Calculated properties

## cubic rubidium tantalate [#221]
r2SCAN results
m*e along the lightest axis: 0.462 m0
heaviest principal electron mass: 0.462 m0
electron density-of-states effective mass: 1.775 m0
energy of the next band above the CBM at the same k-point, relative to the CBM: 0.00 eV
mh* along the lightest direction: 2.099 m0
mh* along the heaviest direction: 2.099 m0

## orthorhombic SrPd5P3 [#63]
a learned potential, quasi-harmonic to first order, on a structure that the potential relaxed and DFT didn't results
axial thermal expansivity (1/c)(dc/dT) at room temperature from an ML potential: 7.3 10⁻⁶/K

## rhombohedral NaPaN2 [#166]
r2SCAN+rVV10, averaged at 300 K results
average effective mass of holes: 0.99 m0

## KLa2BiO6 [P-3m1]
r2SCAN results
V/N: 15.9 A^3/atom